Calculated properties

Formula & Space group & Case & Functional & Remark & Result \\
\hline
PbBi4Te7 & P-3m1 & - & rev-vdW-DF2 & - & V/N 34.8 Å3/atom \\
Rh1 Ru1 Ti6 & Pm$\bar{3}$ & - & r²SCAN & the magnetic order is undecided & magnetic moment per atom 0.08 μB/atom \\
H1 S1 Tl1 & Cmc2$_{1}$ & - & derived from a calculation of effective masses (r²SCAN on HSE06+D3's structure, without spin-orbit coupling) & - & r2SCAN hole effective mass averaged in the layer plane 0.32 mₑ \\
Na1 S2 Zr1 & R$\bar{3}$m & - & r²SCAN+rVV10 & - & V/N 19.5 Å3/atom \\
P1 Si1 Ta1 & P4/nmm & - & GGA-PBEsol & - & ω$_{ln}$ 22.0 meV; product λ⟨ω²⟩ of EPC constant and mean square phonon frequency 234 meV² \\
B2 Lu1 O6 Sc1 & P2$_{1}$/c & - & r²SCAN & - & theoretical E$_{g}$ (direct) 4.79 eV \\
Cd1 Li1 P1 & Pnma & - & HSE & - & V/N 18.8 Å3/atom \\
ThCu2As2 & P-3m1 & - & HSE & - & theoretical E$_{g}$ (direct) 1.10 eV; mass density 8.46 g/cm^3 \\
C1 P1 Ru2 Tb1 & Cmcm & - & GGA-PBEsol & - & PBEsol orientation-averaged coefficient of linear thermal expansion α at 300 K in the full quasiharmonic approximation 7.0 ppm/°C; magnitude of the average linear CTE at 300 K from PBEsol 6.7 ppm/°C \\
anticotunnite lithium sulfide & - & - & r²SCAN+rVV10 & - & magnetic moment per atom 0.00 μB/atom \\
Ag1 Ga1 Si1 Te4 & I$\bar{4}$ & - & HSE & - & theoretical E$_{g}$ 1.84 eV \\
As1 Ca1 Zr1 & I4/mmm & - & r²SCAN+rVV10 & - & mass density 4.97 g/cm^3; E$_{coh}$ 4.79 eV/atom; total DOS at the Fermi energy 0.663 per eV per atom \\
LiPO3 & Pna21 & - & r²SCAN+rVV10 & - & theoretical E$_{g}$ (direct) 6.38 eV \\
Bi1 Li1 Sb2 & P4/mmm & - & r²SCAN+rVV10 & - & lowest of the three principal plasma energies 6.57 eV; flat-surface absorptance averaged over the solar spectrum 10 %; quasi-static Q$_{LSPR}$ (−ε$_{1}$/ε$_{2}$) at 300 nm 2.69 \\
H2 Li3 & P$\bar{3}$m1 & - & r²SCAN & - & V/N 10.2 Å3/atom \\
Cu2 Ge1 Mg2 Si1 & P4mm & - & GGA-PBEsol & - & intrinsic resistivity at 300 K 7.7 μΩ cm \\
lithium thiophosphate & I$\bar{4}$3m & - & r²SCAN+rVV10 & - & mass density 2.13 g/cm^3; E$_{compound}$ − E$_{competing}$ phases 54 meV/atom; E$_{coh}$ 3.60 eV/atom \\
YbAuAl & Pnma & - & r²SCAN & - & formation enthalpy -0.81 eV/atom \\
Li4Ti11B6O12 & P31m & - & r²SCAN & - & V/N 9.0 Å3/atom \\
Th3Zr3PdSb2 & P-62m & - & r²SCAN & - & V/N 26.2 Å3/atom \\
tungsten dichloride dioxide & Imm2 & - & r²SCAN+D4 with independent particles and HSE06's gap & - & spread of the absorption onset energy E$_{onset}$ between polarisations 0.60 eV \\
Fe3 Ti1 & Fm$\bar{3}$m & - & r²SCAN & - & mass density 7.19 g/cm^3; E$_{compound}$ − E$_{competing}$ phases 47 meV/atom; E$_{coh}$ 4.79 eV/atom; total DOS at the Fermi energy 0.66 per eV per atom \\
In1 Se2 Y1 & R$\bar{3}$m & - & HSE & - & theoretical E$_{g}$ 1.17 eV \\
Ag3Pb2Mg2F11 & P-1 & - & r²SCAN & - & V/N 13.4 Å3/atom \\
AuPbSn & R3m & - & r²SCAN & - & mass density 10.52 g/cm^3; E$_{coh}$ 3.20 eV/atom; total DOS at the Fermi energy 0.435 per eV per atom \\
YMgSn & I4/mmm & - & r²SCAN & - & mass density 5.02 g/cm^3; E$_{compound}$ − E$_{competing}$ phases -66 meV/atom; E$_{coh}$ 3.71 eV/atom; total DOS at the Fermi energy 0.33 per eV per atom \\
Li2 S4 Sb1 Y1 & C2 & - & r²SCAN & - & V/N 20.7 Å3/atom \\
Ag1 Cu3 Se4 Ti1 & P$\bar{4}$3m & - & r²SCAN+rVV10 & - & magnetic moment per atom 0.00 μB/atom \\
NaOH·H$_{2}$O & Cc & - & GGA-PBEsol & - & theoretical E$_{g}$ (direct) 4.18 eV \\
Pd1 S2 Se2 Zr1 & R$\bar{3}$m & nonmagnetic calculation & r²SCAN+rVV10 & - & formation enthalpy -1.04 eV/atom \\
As2 C1 Ta3 & P6$_{3}$/mmc & - & phonons alone in r²SCAN, at 300 K & - & electron mean free path λ at 300 K (r2SCAN) 10.9 nm \\
LiMgTl2 & Fm-3m & wavelength: 250, thickness: 10 & GGA-PBEsol & - & lowest of the three principal plasma energies 9.15 eV; middle principal plasma frequency normalised by the highest 1; optical reflectance for 250 nm light 73 %; quasi-static Q$_{LSPR}$ (−ε$_{1}$/ε$_{2}$) at 250 nm 2.17; L* colour parameter 96; colour coordinate a* -8 \\